First-principles data

formula  symmetry  system  method  remark  result
InAl3P4  P-43m  Ge on In's site, an ordered alloy, with the pure elements as reservoirs  HSE06  not checked against measurements  formation energy with Fermi level in mid gap 0.59 eV; most stable charge with Fermi level in mid gap 1 e; formation energy with Fermi level at valence band top (charge +1) -0.61 eV; formation energy with Fermi level at valence band top (charge 0) 1.53 eV
beta-Si3N4  P63/m  interstitial silver atom, charge 0, spin 1/2, about C3h symmetry, nucleus: N with 3 Si at 1.74 to 1.75 Å, 2.86 Å from the atom with the most spin, mean of 6 alike  HSE06  -  isotropic ¹⁴N hyperfine coupling a 8.33 MHz; axial ¹⁴N hyperfine coupling b (A∥ = a + 2b) 1.22 MHz; quadrupole coupling eQVzz/h of ¹⁴N -2.32 MHz; field-gradient asymmetry η 0.04; net spin on the atom (in its Voronoi cell) 0.033 electrons; net s spin on the atom (in its PAW sphere) 0.003 electrons
bare In0.5Ga0.5As(110)  -  etch step *GaBr + HBr(g) → *GaBr-Br + H (on 1 As), where Br is shared with Ga (HBr splitting its H-Br bond; once the site has reacted with 1 HBr), 1.46 nm² cell  HSE06-D3(BJ)//r2SCAN+rVV10  not checked against measurements; a barrierless path may exist; a higher saddle may lie on the way; the alloy is an ordered stand-in; the molecule first splits at other atoms; the saddle covers only a later part of the step  activation barrier (from the start of the path) 1.05 eV; transition-state energy (relative to the separated reactants) -0.51 eV
solution-phase reaction HBr + Se(GeH3)(GeH2OH) → SeH(GeH3) + GeH2Br(OH) (solvent: water)  -  in pure water, 1 M undissociated molecules, continuum solvation only  LC-ωPBE-D3(BJ)/SMD//B3LYP-D4  checked against only a few measurements  Gibbs energy of reaction at 25 °C -27.1 kJ/mol
H/Si(100)-(2×1) with H-Si-Si-H dimers  -  etch step (*Si)2(*SiH)Si• + Cl2(g) → (*Si)2(*SiH)SiCl + Cl(g) (the dangling bond taking Cl from Cl2), 1.18 nm² supercell  r2SCAN+rVV10  -  change in the cell's outward dipole (at the transition state, from the surface before the step) -0.22 e Å; Hirshfeld charge of the reacting Si atom (at the transition state) 0.03 e
amorphous In-Ga oxide (In:Ga = 2:1)  -  O atom (bonded to 3 Ga; 3.50 Å from the defect) at interstitial H (charge +1; as a hydroxyl; nearest metals In at 2.4 Å, In at 2.4 Å, In at 3.0 Å, Ga at 3.1 Å and Ga at 3.1 Å)  LAK on r2SCAN geometries  such values missed their lab check; a learned potential made the glass  quadrupole coupling C_Q of ¹⁷O 6.61 MHz
sinoite (Si2N2O)  -  manganese incorporated on the silicon sublattice, charge -2, spin 5/2, about C1 symmetry, nucleus: O with 1 Si at 1.56 Å and 1 Mn at 1.92 Å, 1.92 Å from the atom with the most spin  HSE06  -  principal ¹⁷O hyperfine value (smallest in size) -4.78 MHz; principal ¹⁷O hyperfine value (middle in size) -5.13 MHz; principal ¹⁷O hyperfine value (largest in size) -6.94 MHz; core-polarization part of the isotropic ¹⁷O hyperfine coupling 1.40 MHz
4H-SiC(000-1), with one H on each top C atom, after adsorbing 8.1 H per nm²  -  removal of one surface atom as SiH4(g), 0.98 nm² cell  RPBE//r2SCAN+rVV10  not checked against measurements; a rebuilt layer, which a real surface needn't reach; an upper bound; not fully relaxed; on the hexagonally stacked one of this polytype's two terraces  removal energy (at the easiest site found, with any ligands taken from the surface) 3.32 eV